DFT results

Formula	Symmetry	Case	Functional	Lowest optical phonon frequency at Γ (imaginary shown as negative) [cm-1]
TiAg	Pmma, No. 51	-	DFT-r2SCAN	89.21
Ir$_{5}$Ni	P4/mmm, No. 123	+1% isotropic strain within the (110) plane	DFT-HSE06	75.58